Calculations on one impact of a neutral 75 eV Ar atom on monolayer of MoS2 (incident along the normal, aimed at a point 0.1 Å from the highest atom, which is S, on a line that passes 0.10 Å from S at the top and 1.73 Å from Mo 1.6 Å below the top, slab at 0 K, at the moment of the greatest force on the projectile) with PBEsol on r²SCAN geometries (remark: not checked against measurements; one trajectory, not a mean) yield a potential energy U, with U = 0 for the slab at rest and the projectile infinitely far away of 33.49 eV.

Calculations on CH3CH(CH3)NCHCH* → CH3C(CH3)NCHCH* + H* on the Al-terminated NiAl(100) surface with rev-vdW-DF2 (remark: this method missed its lab check) yield an activation energy from the adsorbed reactant of 0.87 eV.